Computed values

A Si atom (bonded to 4 O at 1.62 to 1.63 Å; 5.8 Å into the amorphous SiO2 from the interface) in a stack of SiO2 on Si(001) under 1.5% biaxial tension was studied in HSE06 ΔSCF (remark: atoms' shifts narrowly missed their lab check; one small model of the interface; the frozen core made Si's shifts 12% too large in test molecules; includes this model's interface dipole), where its core-level shift (CLS) of Si 2p from its mean binding energy at interior sites of the silicon layer equals 4.16 eV.